Calculated properties

- monoclinic RbPbPaO₅ (C2/c): DFT-HSE06 calculated direct gap E_g^dir 2.93 eV, calculated band-gap energy (incl. SOC) 2.71 eV, calculated direct band gap with SOC 2.71 eV
- trigonal KAgCeCl₆ (P3̄1c): DFT-HSE06 calculated direct gap E_g^dir 2.08 eV, calculated band-gap energy (incl. SOC) 1.92 eV, calculated direct band gap with SOC 1.93 eV
- RbNp(SO4)2 (P21/c): DFT-HSE06 calculated direct gap E_g^dir 4.08 eV
- tetragonal RaTe₃ (P4̄2₁m): DFT-HSE06 calculated direct gap E_g^dir 1.60 eV, calculated band-gap energy (incl. SOC) 1.39 eV, calculated direct band gap with SOC 1.41 eV